monoclinic HfO2 [P21/c], Zr on Hf's site next to interstitial F, charge -1, atom: Zr with 7 O at 2.07 to 2.36 Å and 1 F at 2.43 Å, part of the defect; r2SCAN meta-GGA; QTAIM atomic charge of Zr in the ground state 2.67 e
Si ingress at the Al-terminated (110) face of Al3Ti, Si coverage 1.4 atoms/nm², from the most stable surface site to the most stable subsurface site up to 2.15 Å deep; r²SCAN+rVV10 on rescaled rev-vdW-DF2 geometries (remark: not checked against measurements; metastable, as a structure with a displaced host atom lies lower; a lower minimum on the outer side makes the barrier from there higher; the saddle leads to a state with a displaced host atom); overall energy barrier without zero-point correction 1.70 eV
RuAl [Pm-3m], In migration by the vacancy mechanism, on Ru's site, paired with a vacancy of Ru; PBEsol on r²SCAN geometries (remark: not checked against measurements; an upper bound; activation energies built on it missed their lab check); E_m (3D) 2.53 eV; highest saddle-point energy for solute jumps, relative to the most stable solute–vacancy pair 1.99 eV
MoF6* on Si-terminated tetragonal MoSi2(112) with F* preadsorbed at 14.5 nm⁻², in-plane cell area 1.24 nm²; rev-vdW-DF2 (remark: this method missed its lab check on clean surfaces; the surface itself rearranges; the layer rearranges into a lower form than its reference; it may split as it lands; a ligand has nearly left the adsorbed molecule; the layer has a lower arrangement that the search missed; may include a further rebuilding of the surface); adsorption energy difference from the bare surface (positive if weaker) 1.93 eV